triclinic Ag2 Br6 I1 Li1 (P1, triclinic) / r2SCAN+rVV10 / theoretical minimum direct band gap: 0.87 eV / theoretical E_g (with SOC): 0.78 eV
rhombohedral Cu3 Li2 O8 Sb1 (R-3, rhombohedral) / r2SCAN / theoretical minimum direct band gap: 0.86 eV / theoretical E_g (with SOC): 0.69 eV
monoclinic Na1 Pa1 S4 Tl2 (P2/m, monoclinic) / r2SCAN+rVV10 / theoretical minimum direct band gap: 1.44 eV / theoretical E_g (with SOC): 0.86 eV
orthorhombic Ag1 O2 Pd1 (Pmna, orthorhombic) / HSE06 / theoretical minimum direct band gap: 1.52 eV
monoclinic Ga2 S1 Se2 (Cc, monoclinic) / HSE06 / theoretical minimum direct band gap: 2.60 eV / theoretical E_g (with SOC): 2.58 eV
trigonal Cl6 Cr1 Sn1 Tl1 (P312, trigonal) / HSE06 / theoretical minimum direct band gap: 2.57 eV / theoretical E_g (with SOC): 2.49 eV
rhombohedral Au3 K1 Rb2 Sb2 (R-3m, rhombohedral) / HSE06 / theoretical minimum direct band gap: 1.71 eV / theoretical E_g (with SOC): 1.46 eV / theoretical minimum direct band gap with spin-orbit coupling: 1.59 eV
C19H15F3N2 (P-1) / r2SCAN+rVV10 / theoretical minimum direct band gap: 2.75 eV
MgTiIrIn (F-43m) / HSE06 / theoretical minimum direct band gap: 1.59 eV / theoretical E_g (with SOC): 1.20 eV / theoretical minimum direct band gap with spin-orbit coupling: 1.52 eV
MnPaReO6 (P-31c) / HSE06 / theoretical minimum direct band gap: 1.57 eV
rhombohedral C18H48GeSi4 (R3, rhombohedral) / HSE06 / theoretical minimum direct band gap: 5.93 eV / theoretical E_g (with SOC): 5.81 eV
trigonal Ca1 Mn1 O6 Te1 (P-31c, trigonal) / r2SCAN+U / theoretical minimum direct band gap: 3.03 eV / theoretical E_g (with SOC): 3.01 eV
YVRh2Sb2 (Pmn21) / HSE06 / theoretical minimum direct band gap: 1.30 eV / theoretical E_g (with SOC): 0.96 eV / theoretical minimum direct band gap with spin-orbit coupling: 1.29 eV
triclinic Cl11 K1 Ti4 (P1, triclinic) / HSE06 / theoretical minimum direct band gap: 0.90 eV
monoclinic Cl1 Ho1 Mo1 O4 (C2/m, monoclinic) / r2SCAN (remark: 4f levels left out) / theoretical minimum direct band gap: 3.28 eV
Cd3PI2Cl (Pm) / HSE06 / theoretical minimum direct band gap: 2.14 eV / theoretical E_g (with SOC): 2.10 eV / theoretical minimum direct band gap with spin-orbit coupling: 2.10 eV
tetragonal K1 P1 Pd1 Se4 (I4/mcm, tetragonal) / HSE06 / theoretical minimum direct band gap: 2.33 eV / theoretical E_g (with SOC): 2.01 eV
orthorhombic I2 O6 Pb1 (Pbcn, orthorhombic) / HSE06 / theoretical minimum direct band gap: 3.95 eV / theoretical E_g (with SOC): 3.68 eV / theoretical minimum direct band gap with spin-orbit coupling: 3.83 eV
monoclinic Au1 F6 Rb2 (C2/m, monoclinic) / HSE06 / theoretical minimum direct band gap: 2.60 eV / theoretical E_g (with SOC): 2.54 eV
rhombohedral B2 Mn1 O6 Si1 (R-3, rhombohedral) / r2SCAN+U / theoretical minimum direct band gap: 5.18 eV
tetragonal Ba1 Ca1 F8 Hg2 (I-4m2, tetragonal) / r2SCAN / theoretical minimum direct band gap: 2.98 eV / theoretical E_g (with SOC): 2.86 eV
orthorhombic O6 W1 Y2 (P212121, orthorhombic) / HSE06 / theoretical minimum direct band gap: 5.02 eV / theoretical E_g (with SOC): 4.94 eV / theoretical minimum direct band gap with spin-orbit coupling: 4.94 eV
K2Zr(BO3)2 (R-3m) / GW (G0W0 from r2SCAN) / theoretical minimum direct band gap: 6.53 eV / QP renormalization factor Z_VBM: 0.78 / quasiparticle renormalization factor Z at the CBM: 0.83 / theoretical E_g (with SOC): 6.53 eV / theoretical minimum direct band gap with spin-orbit coupling: 6.53 eV
orthorhombic O3 Pt1 Sr2 (Immm, orthorhombic) / HSE06 / theoretical minimum direct band gap: 2.55 eV / theoretical E_g (with SOC): 1.99 eV / theoretical minimum direct band gap with spin-orbit coupling: 2.26 eV
hexagonal Cl3 La3 O6 U1 (P63/m, hexagonal) / r2SCAN / theoretical minimum direct band gap: 1.85 eV / theoretical E_g (with SOC): 1.66 eV
tetragonal Ba1 F4 Zn1 (I4/mcm, tetragonal) / HSE06 / theoretical minimum direct band gap: 6.78 eV / theoretical E_g (with SOC): 6.75 eV
trigonal Pt2 Rb1 S3 (P-3m1, trigonal) / HSE06 / theoretical minimum direct band gap: 2.32 eV / theoretical E_g (with SOC): 2.17 eV / theoretical minimum direct band gap with spin-orbit coupling: 2.17 eV
trigonal Mg1 O6 Te1 V1 (P-31c, trigonal) / r2SCAN / theoretical minimum direct band gap: 0.76 eV / theoretical E_g (with SOC): 0.73 eV
tetragonal H4 K1 Rb1 Sr1 (I4mm, tetragonal) / HSE06 / theoretical minimum direct band gap: 4.15 eV / theoretical E_g (with SOC): 4.06 eV
monoclinic Li2 Se3 Sn1 (Cc, monoclinic) / GW (G0W0 from r2SCAN) / theoretical minimum direct band gap: 2.83 eV / QP renormalization factor Z_VBM: 0.76 / quasiparticle renormalization factor Z at the CBM: 0.79 / theoretical E_g (with SOC): 2.76 eV / theoretical minimum direct band gap with spin-orbit coupling: 2.76 eV
KLa2NbO6 (C2/m) / HSE06 / theoretical minimum direct band gap: 5.27 eV / theoretical E_g (with SOC): 5.27 eV
Ca2PuI6 (C2/m) / HSE06 / theoretical minimum direct band gap: 1.05 eV